{"compound": "NiAg", "space_group": "P4/mmm", "method": "revPBE", "largest spin moment on one atom [μB]": 0.321}
{"compound": "ZnGa2S4", "system": "Cu substituting for Zn in a sheet, 1 in 4", "method": "r2SCAN+D4", "remark": "doubtful: it includes the strain energy of another functional's geometry", "substitution energy [eV]": 1.46}
{"compound": "KFe2As2", "space_group": "No. 139", "method": "DFT-PBE", "density of states within about 0.2 eV of the Fermi level [states/eV per atom]": 0.831, "spin polarisation near the Fermi level [%]": -65.48, "largest spin moment on one atom [μB]": 0.910}
{"compound": "FeCo3", "space_group": "No. 123", "system": "Pt substitutional on Co (Pt_Co) (next to 12 Co), 1 in every 24 substituted", "method": "DFT (r2SCAN)", "lattice constant a [Å]": 2.485, "lattice constant c [Å]": 7.311, "mean distance from the doped site to its 12 nearest neighbours [Å]": 2.532, "change in volume per atom [%]": 1.758}
{"compound": "HgZnSe2", "space_group": "No. 160", "system": "(11-20)-oriented surface, 8.3 Å thick", "method": "DFT (LDA)", "ionization potential [eV]": 5.58}
{"compound": "InAlPAs", "space_group": "No. 9", "system": "(010)-oriented surface, 4.1 Å thick", "method": "HSE06@PBE", "electron affinity [eV]": 3.39}
{"compound": "CoAl2", "space_group": "I4/mmm", "system": "(001) surface, 8.3 Å film", "method": "DFT-PBEsol", "density of states within about 0.2 eV of the Fermi level [states/eV per atom]": 1.095}
{"compound": "WMo3S4Se4", "space_group": "No. 156", "system": "As substitutional on S (As_S) (site 2 of 4), 25% As-doped", "method": "DFT-PBEsol", "calculated gap between filled and empty levels [eV]": 0.000}